{"compound": "Ta3MoB2", "space_group": "No. 42", "method": "PBE", "E_form [eV/atom]": -0.49}
{"compound": "HfOs2B", "space_group": "No. 62", "method": "r2SCAN", "density ρ [g/cm³]": 17.75, "E_compound − E_competing phases [meV atom⁻¹]": 119, "E_coh [eV/atom]": 7.67, "DOS at the Fermi level [per eV per atom]": 0.50}
{"compound": "NaAgSnSe2", "space_group": "No. 164", "method": "HSEsol", "theoretical energy band gap [eV]": 0.00}
{"compound": "EuBe3Al2O7", "space_group": "Cm", "method": "r2SCAN", "cell volume per atom [Å3/atom]": 9.4}
{"compound": "Lu2Hf2BS3", "space_group": "No. 166", "system": "nonmagnetic calculation", "method": "PBE", "E_form [eV/atom]": -1.45}
{"compound": "CaOs2Ge2", "space_group": "No. 139", "method": "r2SCAN", "E_form [eV/atom]": -0.28}
{"compound": "SrTa2O6", "space_group": "No. 162", "method": "PBE", "magnetic moment [μB per atom]": 0.00}
{"compound": "MgNi2Co2O5", "space_group": "No. 166", "method": "r2SCAN+U fit to orders, mean field", "mean-field Néel temperature T_N from energy mapping [K]": 372}
{"compound": "NiGeO3", "space_group": "No. 161", "method": "r2SCAN+U", "cell volume per atom [Å3/atom]": 9.4}
{"compound": "Lu2TaO5(OH)", "space_group": "No. 7", "method": "HSE06", "cell volume per atom [Å3/atom]": 11.5}
{"compound": "Sr2ZnO2Br2", "space_group": "No. 139", "method": "HSE06", "theoretical minimum vertical gap between the valence and conduction bands [eV]": 4.80}
{"compound": "RhSb3", "space_group": "No. 204", "method": "r2SCAN", "magnetic moment [μB per atom]": 0.00}